First-principles data

| Crystal | Case | Theory | Remark | Shortest oxygen–hydrogen distance, from the molecule to the surface [angstrom] | sum of the Bader net atomic charges over the adsorbed molecule [e] |
|---|---|---|---|---|---|
| amorphous WO3 with 4.1 OH per nm² (a model of tungsten's native oxide) | tricarbonyl(2,3-dimethylbutadiene)ruthenium adsorbed, 1.46 nm² cell | r2SCAN+rVV10 | one patch of a glass that a learned potential made | 1.84 | 0.03 |
| amorphous SiO₂ with a methylated surface, used as a model of SiOCH, having 2.8 Si-CH₃ and 1.4 OH per square nanometer | tricarbonyl(1,3-cyclohexadiene)ruthenium adsorbed, 1.45 nm² cell | r2SCAN+rVV10 | one patch of a glass that a learned potential made; the slab may have a lower form | 2.04 | 0.01 |